Calculated properties

At the DFT-r2SCAN level, Ni₄Si₃Th₂Zn (P4̄m2) shows a DOS(EF) (with SOC) of 0.62 per eV per atom. At the DFT-r2SCAN level, La2RuPt3Si4 (P-4m2) shows a DOS(EF) (with SOC) of 0.32 per eV per atom and a cohesion energy calculated with SO coupling of 5.93 eV/atom. At the r²SCAN+rVV10 level, Ba₃BrTe₂ (C2/m) shows a DOS(EF) (with SOC) of 0.35 per eV per atom. At the DFT-r2SCAN level, Ti2Ta2NbB6 (Cmmm) shows a DOS(EF) (with SOC) of 0.19 per eV per atom and a cohesion energy calculated with SO coupling of 7.10 eV/atom. At the DFT-r2SCAN level, In₂Sn (I4/mmm) shows a DOS(EF) (with SOC) of 0.47 per eV per atom. At the DFT-r2SCAN level, CuLa₂Pd₃Sb₄ (P4̄m2) shows a DOS(EF) (with SOC) of 0.34 per eV per atom. According to DFT-r2SCAN, PtRh₅Ti₆ (Immm) has a DOS(EF) (with SOC) of 0.92 per eV per atom and a cohesion energy calculated with SO coupling of 5.76 eV/atom. At the DFT-r2SCAN level, AuBa₂Zn₂ (C2/m) shows a DOS(EF) (with SOC) of 0.69 per eV per atom. According to DFT-r2SCAN, Au₂Ca₆P (P2₁/c) has a DOS(EF) (with SOC) of 0.50 per eV per atom. According to DFT-r2SCAN, BaGe₂IrRu (I4̄m2) has a DOS(EF) (with SOC) of 0.38 per eV per atom. At the DFT-r2SCAN level, GaPt₃Ti (C2/c) shows a DOS(EF) (with SOC) of 0.39 per eV per atom. At the DFT-r2SCAN level, In₆PdSn₂ (Amm2) shows a DOS(EF) (with SOC) of 0.43 per eV per atom.